DFT results

- a-In-Ga-O (cation ratio In:Ga = 1:2), O atom (bonded to 1 In and 2 Ga; 3.22 Å from the defect) at interstitial H (charge -1; as a hydroxyl; nearest metals Ga at 2.5 Å, Ga at 2.6 Å, In at 2.7 Å, In at 3.2 Å and Ga at 3.2 Å): HSE06 on r²SCAN geometries (remark: such values missed their lab check; a learned potential made the glass; metals trap two of the electrons, and in HSE06 such forms are almost never as stable as charge +1) quadrupole coupling C_Q of ¹⁷O 5.10 MHz
- amorphous In-Ga oxide (In:Ga = 2:1), O atom (bonded to 2 In and 1 Ga; 2.77 Å from the defect) at an O vacancy holding one H (charge +1; as H on metal; the missing O was bonded to 3 In and 1 Ga; nearest metals In at 2.2 Å, In at 2.2 Å, In at 2.2 Å, Ga at 2.3 Å and Ga at 4.0 Å): LAK on r²SCAN geometries (remark: such values missed their lab check; a learned potential made the glass) quadrupole coupling C_Q of ¹⁷O 4.00 MHz
- In-Ga-Zn oxide (amorphous, 2:1:3 metal atomic ratio), O atom (bonded to 2 In and 1 Zn; 2.39 Å from the defect) at interstitial H (charge -1; as H on metal; nearest metals Zn at 1.6 Å, In at 1.9 Å, In at 3.1 Å, In at 3.3 Å and Zn at 3.5 Å): r2SCAN (remark: such values missed their lab check; a learned potential made the glass; usually not the lowest form at this charge) quadrupole coupling C_Q of ¹⁷O 4.79 MHz, field-gradient asymmetry η 0.59
- a-In-Zn-O (cation ratio In:Zn = 1:3), O atom (bonded to 3 In and 1 Zn; 3.05 Å from the defect) at an O vacancy (charge +2; the missing O was bonded to 4 Zn; nearest metals Zn at 1.5 Å, Zn at 1.9 Å, Zn at 2.8 Å, Zn at 2.9 Å and Zn at 3.0 Å): HSE06 on r²SCAN geometries (remark: such values missed their lab check; a learned potential made the glass; includes a lasting rearrangement of the glass) quadrupole coupling C_Q of ¹⁷O 3.28 MHz
- amorphous In-Ga-Zn oxide (In:Ga:Zn = 5:1:6), O atom (bonded to 1 In and 3 Zn; 3.02 Å from the defect) at an O vacancy holding one H (charge -1; as H on metal; the missing O was bonded to 2 In and 2 Zn; nearest metals Zn at 2.0 Å, In at 2.0 Å, Zn at 2.2 Å, In at 2.4 Å and Zn at 3.1 Å): r2SCAN (remark: such values missed their lab check; a learned potential made the glass; it may ionize in a larger cell; metals trap two of the electrons, and in HSE06 such forms are almost never as stable as charge +1) quadrupole coupling C_Q of ¹⁷O -1.90 MHz, field-gradient asymmetry η 0.51
- a-Ga-Zn-O (cation ratio Ga:Zn = 1:1), O atom (bonded to 1 Ga and 3 Zn; 3.46 Å from the defect) at an O vacancy holding one H (charge -1; as H on metal; the missing O was bonded to 1 Ga and 3 Zn; nearest metals Zn at 1.7 Å, Ga at 1.7 Å, Zn at 1.8 Å, Zn at 2.1 Å and Zn at 3.7 Å): LAK on r²SCAN geometries (remark: such values missed their lab check; a learned potential made the glass; it may ionize in a larger cell; metals trap two of the electrons) quadrupole coupling C_Q of ¹⁷O -1.71 MHz
- In-Ga-Zn oxide (amorphous, 1:2:1 metal atomic ratio), O atom (bonded to 1 In and 2 Ga at 1.86 to 2.21 Å), defect-free, quenched sample 6: r2SCAN (remark: such values missed their lab check; a learned potential made the glass) quadrupole coupling C_Q of ¹⁷O 4.47 MHz, field-gradient asymmetry η 0.33
- amorphous In-Ga-Zn oxide (In:Ga:Zn = 2:3:1), O atom (bonded to 3 Ga at 1.82 to 1.96 Å), defect-free, quenched sample 5: r2SCAN (remark: such values missed their lab check; a learned potential made the glass) quadrupole coupling C_Q of ¹⁷O 4.28 MHz, field-gradient asymmetry η 0.71